DFT results

When NiPtAu8 [P4/m] is calculated with WC (remark: doubtful: it includes the strain energy of another functional's geometry), the ΔH_mix relative to PtAu4 (I4/m) and NiAu4 (I4/m) is -1.493 meV/atom.